Within DFT-r2SCAN, the Hf6Zr2N (1 1 1) surface (Fm-3m) (5.1 Å film) is found to have a density of states within about 0.2 eV of the Fermi level of 1.346 states/eV per atom.

the CoAgAl2 (1 1 0) surface (Fm-3m) (8.5 Å film) was studied in DFT-PBEsol, where its density of states within about 0.2 eV of the Fermi level equals 0.520 states/eV per atom.